{"formula": "SiTeS4", "sg": "C222_1", "xc": "r2SCAN+rVV10", "volume [Å³ per atom]": 27}